First-principles data

## SnCuZr (space group P$\bar{6}$m2, no. 187)
vdW-DF2 results
remark: doubtful: it includes the strain energy of another functional's geometry
formation energy per atom: -0.1 eV/atom

## AlGaPSb (space group P2/m, no. 10)
PET-OMat-S+D3(BJ) (machine-learned potential) results
formation energy per atom: 0.0 eV/atom